rutile GeO2 (P42/mnm), Sc on Ge's site; DFT-r2SCAN; scandium Bader net charge at a total defect charge of -1 2.13 e